compound & symmetry & system & theory & lattice parameter along the a axis [Å] & b-axis lattice constant [Å] & cell length c [Å] & theoretical density [g/cm^3] & mean NN distance [Å] & shortest Hf–neighbor distance in the first coordination shell [Å] \\
\hline
HfZrTi2NbN5 & Imm2 & +1% uniaxial strain along [010] & r²SCAN & 3.115 & 4.466 & 15.56 & 8.108 & 2.177 & 2.169 \\